We ran hybrid DFT (HSE06) on the vacancy-Si pair (Vac_O–Si_Zr) in monoclinic zirconium oxide (charge +1, spin 1/2, on the O site with 3 Zr at a mean 2.09 Å, about C1 symmetry, nucleus: Zr with 6 O at 2.03 to 2.29 Å, with the most spin) (remark: hardly checked against measurements for such a metal; this charge is never the stable one; much of the isotropic part may be the PAW potential's error; the isotropic part is numerically unsure by about 3 MHz; the orbital term is left out, and may be large; the isotropic part lacks core polarization) and found that its zirconium-91 principal hyperfine coupling (smallest in magnitude) is -98.1 MHz, its A(⁹¹Zr) principal value (middle in magnitude) is -108 MHz and its ⁹¹Zr principal hyperfine coupling constant of largest magnitude is -151 MHz. When Al on Hf's site next to La on Hf's site in HfZrO4 (space group Pc) (polar orthorhombic phase, Hf and Zr in alternate (001) planes, charge -1, spin 1/2, about C1 symmetry, nucleus: Zr with 7 O at 2.02 to 2.28 Å, 2.28 Å from the atom with the most spin) is calculated with hybrid DFT (HSE06) (remark: this charge is never the stable one; the isotropic part is numerically unsure by about 3 MHz; the isotropic part lacks core polarization), the zirconium-91 principal hyperfine coupling (smallest in magnitude) is 5.65 MHz, the A(⁹¹Zr) principal value (middle in magnitude) is 6.06 MHz and the ⁹¹Zr principal hyperfine coupling constant of largest magnitude is 6.86 MHz.